With DFT (PBEsol), we obtain for Mg<sub>3</sub>ScB<sub>8</sub> [P6/mmm, #191] a resistivity at 300 K of a square wire 8 nm wide of 23.6 μΩ cm. With r2SCAN meta-GGA, we obtain for Mo<sub>3</sub>V<sub>2</sub> [R-3m, #166] (spin-orbit: if heavy) a resistivity at 300 K of a square wire 8 nm wide of 16.4 μΩ cm. Calculations on BeTi<sub>3</sub>B<sub>5</sub> [R32, #155] with DFT (PBEsol) yield a resistivity at 300 K of a square wire 8 nm wide of 19.6 μΩ cm. With DFT (PBEsol), we obtain for ZrSc<sub>3</sub>N<sub>4</sub> [Pm-3m, #221] a resistivity at 300 K of a square wire 8 nm wide of 23.5 μΩ cm.